Simulation summary

Q: What does GGA-PBE give for V2NbMo2C5 (space group I4/mmm)?
A: The density of states within about 0.2 eV of the Fermi level is 0.528 states/eV per atom.

Q: What does GGA-PBEsol give for aluminum antimonide (using the GaSb cell parameters)?
A: The bulk modulus is 59 GPa.
Experimentally, unstrained AlSb (zincblende, F-43m) has a bulk modulus of 58 GPa.

Q: What does GGA-PBE give for YNi4B (space group P6/mmm)?
A: The density of states within about 0.4 eV of the Fermi level is 0.566 states/eV per atom.

Task: estimate the r²SCAN result for ThRh2Si2 (space group I4/mmm) (-1.2% biaxial strain in the (100) plane) (remark: without LO-TO splitting).
Answer: top optical phonon 421 cm⁻¹